Calculated properties

crystal  space group  expt.  method  result
CsCuHgS2  I-4m2  -  r²SCAN  theoretical density 6.13 g/cm3; formation energy with respect to competing phases 123 meV atom⁻¹; cohesion energy 2.76 eV atom⁻¹
Cs2HgSe2  Pbam, orthorhombic  -  PBE  theoretical density 4.75 g/cm3; formation energy with respect to competing phases -68 meV atom⁻¹; cohesion energy 2.27 eV atom⁻¹
KLa2Sn3Zn3  P-6m2, hexagonal  -  r²SCAN  theoretical density 5.66 g/cm3; formation energy with respect to competing phases 45 meV atom⁻¹; cohesion energy 3.11 eV atom⁻¹; D(EF) 0.54 per eV per atom
Cl4CrCs2I2  I4/mmm, tetragonal  -  r²SCAN+U  theoretical density 3.95 g/cm3; formation energy with respect to competing phases 133 meV atom⁻¹; D(EF) 0.70 per eV per atom
Ge2LuRh  Pnma, orthorhombic  -  r²SCAN  theoretical density 10.11 g/cm3; formation energy with respect to competing phases 29 meV atom⁻¹; cohesion energy 5.17 eV atom⁻¹; D(EF) 0.17 per eV per atom
Br6Cs2MoNa  Fm-3m, cubic  -  r²SCAN+rVV10  theoretical density 4.42 g/cm3; formation energy with respect to competing phases 8 meV atom⁻¹; cohesion energy 3.30 eV atom⁻¹
Bi2Co3Zr2  P-4m2, tetragonal  -  r²SCAN  theoretical density 10.28 g/cm3; formation energy with respect to competing phases 239 meV atom⁻¹; cohesion energy 4.42 eV atom⁻¹; D(EF) 0.28 per eV per atom
VO (vanadium(II) oxide)  P6_3/mmc, hexagonal  VO (Fm-3m): density 5.758 g/cm³  r²SCAN+U+rVV10  theoretical density 5.63 g/cm3; formation energy with respect to competing phases 34 meV atom⁻¹
Ir5P3Pd2  Cmcm, orthorhombic  -  r²SCAN  theoretical density 14.55 g/cm3; formation energy with respect to competing phases 6 meV atom⁻¹; cohesion energy 5.86 eV atom⁻¹; D(EF) 0.29 per eV per atom
Ba(OH)2·2H2O  Cm  -  r²SCAN+rVV10  theoretical density 3.33 g/cm3; formation energy with respect to competing phases 35 meV atom⁻¹; cohesion energy 3.98 eV atom⁻¹
CsHSO4 (caesium hydrogen sulphate)  P1, triclinic  CsHSO4 (P21/c): density 3.35 g/cm³  PBEsol  theoretical density 3.36 g/cm3
Ag2Sr  Fd-3m, cubic  -  PBE  theoretical density 6.71 g/cm3; formation energy with respect to competing phases 86 meV atom⁻¹; cohesion energy 2.45 eV atom⁻¹; D(EF) 0.67 per eV per atom